First-principles data

According to hybrid DFT (HSE06), a (1 1 0) slab of PtRb2H6 in Fm-3m (d_slab = 8.9 Å) has a distance between the film's outermost nuclei of 8.217 Å and a shortest distance between two atoms of 1.625 Å.